DFT results

Compound & Symmetry & Case & Functional & Result \\
\hline
aluminium (Al) & No. 225 & under a constant hydrostatic tension of 2 GPa, in tension along [100], other stresses relaxed, stress and strain counted from the hydrostatic state & r²SCAN & length of the most stretched Al–Al bond at 12.5% tensile strain 2.989 Å; length of the most stretched Al–Al bond at 15% tensile strain 3.023 Å; length of the most stretched Al–Al bond at 17.5% tensile strain 3.058 Å \\
platinum dialuminide (PtAl$_2$) & No. 225 & fluorite-type structure, in tension along [100], other stresses relaxed & r²SCAN & length of the most stretched Al–Al bond at 0% tensile strain 2.949 Å; length of the most stretched Al–Al bond at 1% tensile strain 2.979 Å; length of the most stretched Al–Al bond at 2.5% tensile strain 3.023 Å; length of the most stretched Al–Al bond at 5% tensile strain 3.097 Å; length of the most stretched Al–Al bond at 7.5% tensile strain 3.171 Å \\